When an isolated Co⁰–Zn⁰ atom pair (lowest electronic state found, spin-unrestricted) is calculated with scalar-relativistic r²SCAN (remark: spin-contaminated, so the true ground state's may differ), the N↑ − N↓ at 0.8 Å separation is 1 and the N↑ − N↓ at 0.9 Å separation is 1.
We ran PBEsol on rescaled r²SCAN geometries on cleavage on the (11-20) plane of Be (P63/mmc) (cut between atomic planes 1.13 Å apart) (remark: not checked against measurements) and found that its relaxed cleavage energy (sum over both faces, 1×1 cell) is 4.62 J/m², its sum of the unrelaxed surface energies of the two cleavage faces (γ_1 + γ_2) is 4.74 J/m² and its ideal cleavage strength (rigid separation, estimated at the opening where the r2SCAN stress peaks) is 34.3 GPa.
We ran HSE06 on substitutional N at the O site in a-InGaZnO with In:Ga:Zn = 2:1:3 (at an O site originally bonded to Zn at 1.88 Å, Zn at 1.92 Å, In at 2.04 Å, Fermi level at the conduction band minimum, against ½N2 and ½O2) (remark: a learned potential made the glass; not checked against measurements, and a related check on crystals missed; a single hole may be bound too weakly; one site in one model) and found that its energy of formation for charge state 0 is 4.49 eV.
We ran RPBE//rev-vdW-DF2 on the reaction Ti(CH3NCH2)* → Ti* + CH3NCH2* on Si-terminated C49-TiSi2(021) (axes a < c < b) (remark: this method puts whole depositions too far uphill) and found that its reaction energy for separately adsorbed reactants and products is 0.78 eV.
We ran PBEsol on r²SCAN geometries on Rh vacancy (V_Rh) diffusion in Rh (Fm-3m, no. 225) (self-diffusion) and found that its activation energy of diffusion with equilibrium vacancies is 4.26 eV.
We ran PBE0-D3(BJ)/SMD//B3LYP-D4 on the aqueous-phase scission of the Si-O linkage by F⁻ in the Si(CH3)3-OH cluster representing a low-κ organosilicate dielectric (3 further explicit waters, etchant at 1 mol/L, associative path) (remark: this method missed its lab check; the change with temperature is unreliable) and found that its log10 of the Eyring rate constant per bond (s⁻¹) at 80 °C and 1 M etchant is -3.3.
When N on O's site with added F near the interface of amorphous Al2O3 on amorphous InGaZnO4 (6.5 Å into the amorphous InGaZnO4 from interface 1) is calculated with HSE06 (remark: one site in one model; includes a wider rearrangement of the stack; an unsure charge correction; its depth differs with its charge; not checked against measurements), the binding energy with respect to atomic F (positive = exothermic binding), q = +4 → +4 is 4.90 eV, the F binding energy with E_F at the valence band edge of a-InGaZnO4 (free-atom reference, positive = bound) is 4.90 eV and the energy gain on capture of a free F atom (positive if bound), Fermi level at the centre of the a-InGaZnO4 gap is 4.41 eV.
We ran PBEsol ΔSCF on r²SCAN+rVV10 geometries on a C atom (in C6H18N3O3Zr; bonded to 3 H and N; one of 5 alike) of the adsorbed product of the step O-Zr(NMe2)3* + O3 → O-Zr(NMe2)2(NMeCH2-OOOH)* (earlier: Zr(NMe2)4 binds at O-H and loses NMe2 as HNMe2) on OH-terminated m-ZrO2(-111) (4.5 bridging OH nm⁻²) (coverage 0.75 per nm²) (remark: its lab check passed, but had no case like this; the product may have lower forms) and found that its binding energy E_b of the carbon 1s level with respect to the vacuum level of the surface without adsorbates (calibrated to one measured line) is 290.44 eV.
We ran rev-vdW-DF2 with spin-orbit coupling on an antiparallel HfS2 homobilayer with the stacking sequence AbC AcB (sites lettered from the bottom, anions in capitals) (remark: not checked against measurements) and found that its V_top − V_bottom (mean electrostatic potential at each layer's atoms) is 38.5 mV.
We ran G₀W₀@r²SCAN + r²SCAN relaxation energies on In on B's site in Al7BN8 (Cm) (an ordered alloy) (remark: a charge may not be stable; the carriers may be the host's own; the host's gap may be too narrow; not converged with the cell's size; not checked against measurements) and found that its (0/2-) CTL above the VBM is 5.18 eV.
We ran r²SCAN+rVV10 on the reaction MoCl5 → MoCl4* + Cl* at a full inhibitor layer of butylphosphonic acid (bound by BuPO3H2 → PC4H10O3* + ½ H2; 5.7 per nm²) on bare Ru(0001) surface (1.57 nm² cell) (remark: not checked against measurements; from a constrained structure, not a true saddle; the adsorbed precursor is ionized, so this holds only at about one per cell; the inhibitors move aside, over an unknown barrier; the reference layer relaxed to a lower form) and found that its activation energy E_a referenced to the adsorbed state is 5.47 eV.
We ran PBEsol on r²SCAN geometries on the O primary knock-on atom (PKA) in HfO2 (monoclinic baddeleyite structure, axes a < b < c, β = 99°, bonded to 3 Hf, 192-atom cell at 0 K, kicked along [0.79 -1 0.68], 33° from pointing at a bonded neighbour, on a line that passes 1.0 Å from the O atom 2.6 Å ahead, one trajectory after a recoil of 29.7 eV) (remark: not checked against measurements) and found that its excess energy of the relaxed damaged cell over the undamaged cell is 4.90 eV.
We ran LDA on polar orthorhombic (Pca21) ZrO2 with Cd on 3.12% of the cation sites and compensating vacancies on 1.56% of the O sites (stress-free, one quasi-random Zr31CdO63 cell, uniform polarization reversal with the polar and spacer layers swapping roles) (remark: not checked against measurements) and found that its barrier height for polarization switching is 40.0 meV per formula unit, its relative energy of the reversed state (initial state = 0, dopants not redistributed) is 18.0 meV per formula unit and its c-axis spontaneous polarization, half the polarization change on switching is 52.6 μC cm⁻².
We ran RPBE on r²SCAN geometries on Ga on the Ni site (GaNi) in NiSi (Pnma, no. 62) (rich limits set by the pure elements or spontaneous vacancies, ignoring other compounds) (remark: not checked against measurements) and found that its solution energy of Ga under Ni-rich conditions, relative to bulk Ga is 2.62 eV and its solution energy of Ga under Si-rich conditions, relative to bulk Ga is 1.70 eV.
When the GeH3-SnH3 + HO2⁻ reaction in aqueous solution (Ge–Sn bond oxidation, GeSn cluster model) (3 further explicit waters, etchant at 1 mol/L, one-step oxidation) is calculated with LC-ωPBE-D3(BJ)/SMD//B3LYP-D4 (remark: this method missed its lab check; the change with temperature is unreliable), the log10 of the Eyring rate constant per bond (s⁻¹) at 80 °C and 1 M etchant is -8.3.
When tetragonal (P42/nmc) Hf0.5Zr0.5O2 with La on 6.25% of the cation sites and Ta on 6.25% of the cation sites (stress-free, one quasi-random Hf14Zr14La2Ta2O64 cell) is calculated with PBEsol (remark: the same calculation in r2SCAN+rVV10 missed its lab check), the average low-frequency dielectric constant at constant strain is 60.3, the smallest principal component of the clamped static dielectric tensor is 23.7, the intermediate principal static dielectric constant (strain-clamped) is 77.9 and the maximum principal value of the clamped static dielectric tensor (constant strain) is 79.4.